Simulation summary

Formula; Symmetry; Case; Theory; Remark; Result
monoclinic gallium(III) oxide; -; O vacancy neighboring N substituting for O (V_{O}–N_{O}), ground-state configuration in each charge state; DD-r²SCAN; "the supercell may bias an open shell's anisotropy; not checked against measurements"; "lowest principal value of the defect elastic dipole, q = +2, Fermi energy at the valence-band maximum (expansion positive) 5.9 eV; intermediate principal double-force moment of the defect (elastic dipole, positive = expansive), charge +2, Fermi level at the top of the valence band 8.7 eV; maximum eigenvalue of the elastic dipole tensor P_ij for q = +2 and E_F = E_VBM (positive = expansive) 11.3 eV"
β-silicon nitride; -; Ir substituting for Si (Ir_{Si}), ground-state configuration in each charge state; DD-r²SCAN; "the supercell may bias an open shell's anisotropy; not checked against measurements"; "minimum principal component of the elastic dipole tensor for q = 0 (positive = expansive) 0.2 eV; middle principal value of the elastic dipole tensor P_ij at q = 0 (positive = expands the crystal) 11.2 eV; highest principal component of the elastic dipole tensor, P_max (charge state 0, positive for expansion of the host) 20.2 eV"
3C-silicon carbide; F-43m, No. 216; Si vacancy neighboring Ge substituting for Si (V_{Si}–Ge_{Si}), in the lowest-energy configuration along its migration path; r²SCAN; not checked against measurements; "minimum principal component of the elastic dipole tensor for q = 0 (positive = expansive) -22.9 eV; middle principal value of the elastic dipole tensor P_ij at q = 0 (positive = expands the crystal) -11.4 eV; highest principal component of the elastic dipole tensor, P_max (charge state 0, positive for expansion of the host) 8.3 eV"
monoclinic zirconium dioxide; -; Ru substituting for Zr (Ru_{Zr}), ground-state configuration in each charge state; r²SCAN; "the supercell may bias an open shell's anisotropy; not checked against measurements"; "minimum principal component of the elastic dipole tensor for q = 0 (positive = expansive) -10.0 eV; middle principal value of the elastic dipole tensor P_ij at q = 0 (positive = expands the crystal) -2.0 eV; highest principal component of the elastic dipole tensor, P_max (charge state 0, positive for expansion of the host) 1.1 eV"
C-type yttria; -; Y vacancy neighboring F substituting for O (V_{Y}–F_{O}), ground-state configuration in each charge state; HSE; not checked against measurements; "lowest principal value of the defect elastic dipole, q = -2, Fermi energy at the valence-band maximum (expansion positive) 5.9 eV; intermediate principal double-force moment of the defect (elastic dipole, positive = expansive), charge -2, Fermi level at the top of the valence band 8.1 eV; maximum eigenvalue of the elastic dipole tensor P_ij for q = -2 and E_F = E_VBM (positive = expansive) 16.7 eV"
alpha-quartz silicon dioxide; -; Zn substituting for Si (Zn_{Si}), ground-state configuration in each charge state; r²SCAN; not checked against measurements; "lowest principal value of the defect elastic dipole, q = -2, Fermi energy at the valence-band maximum (expansion positive) 0.4 eV; intermediate principal double-force moment of the defect (elastic dipole, positive = expansive), charge -2, Fermi level at the top of the valence band 0.8 eV; maximum eigenvalue of the elastic dipole tensor P_ij for q = -2 and E_F = E_VBM (positive = expansive) 6.6 eV"
tetragonal germania; -; As substituting for Ge (As_{Ge}), ground-state configuration in each charge state; DD-r²SCAN; not checked against measurements; "lowest principal value of the defect elastic dipole, q = -1, Fermi energy at the valence-band maximum (expansion positive) 11.9 eV; intermediate principal double-force moment of the defect (elastic dipole, positive = expansive), charge -1, Fermi level at the top of the valence band 22.3 eV; maximum eigenvalue of the elastic dipole tensor P_ij for q = -1 and E_F = E_VBM (positive = expansive) 24.2 eV"
B4 zinc(II) oxide; -; O vacancy neighboring Li substituting for Zn (V_{O}–Li_{Zn}), ground-state configuration in each charge state; HSE; not checked against measurements; "lowest principal value of the defect elastic dipole, q = +1, Fermi energy at the valence-band maximum (expansion positive) 5.7 eV; intermediate principal double-force moment of the defect (elastic dipole, positive = expansive), charge +1, Fermi level at the top of the valence band 7.8 eV; maximum eigenvalue of the elastic dipole tensor P_ij for q = +1 and E_F = E_VBM (positive = expansive) 8.7 eV"